Calculated properties

Q: What does AM05 give for KAg3ZrSe4 (P-43m) (-0.8% uniaxial strain parallel to [110])?
A: The ΔE vs. the undeformed cell is 0.048 meV atom⁻¹ and the uniaxial stress (+ tensile, − compressive) is -0.058 GPa.

Task: estimate the GGA-PBEsol result for YSc2In2N5 (Imm2) (remark: without LO-TO splitting).
Answer: highest optical phonon frequency at Γ 594 1/cm

Q: What does DFT-LDA give for HfNb2Mo (P4/mmm) (+4.5% [001]/[100] shear strain)?
A: The electronic density of states near the Fermi level (within about 0.2 eV) is 1.212 states/eV per atom and the ⟨vF⟩ is 4.196 10⁵ m/s.

Q: What does HSE give for CsRb2KAu2Bi2 (Pm) (remark: doubtful: it includes the strain energy of another functional's geometry)?
A: The enthalpy of mixing ΔH_mix from the Pm end members CsK3Au2Bi2 and CsRb3Au2Bi2 is -0.481 meV atom⁻¹.